Simulation summary

With r2SCAN meta-GGA, we obtain for YPtAg2(100) (I4/mmm, No. 139) (4.0 Å slab) an average nearest-neighbor distance of 2.748 angstrom, a slab thickness between the outermost nuclei of 2.681 angstrom and a minimum nearest-neighbour distance of 2.683 angstrom.
Calculations on NaCu4SeS3 (P3m1, No. 156) with PET-OMat-S (machine-learned potential) yield a frequency of the highest optical mode at Γ in the computed cell of 335.1 1/cm.
Calculations on Si substituting for Sb in BaInSb (Pnma) (1 in 8) with r²SCAN+D3(BJ)-ATM+SOC yield a calculated E_LUMO − E_HOMO of 0.000 eV.
With DFT (PBEsol), we obtain for Ni5Pt3Sn8 (C2/m, No. 12) a density of states within about 0.4 eV of the Fermi energy of 0.421 states/eV per atom, a frequency of the highest optical mode at Γ in the computed cell of 252.9 1/cm and an E_mix (ref. PtSn and NiSn, both P63/mmc) of -2.054 meV per atom.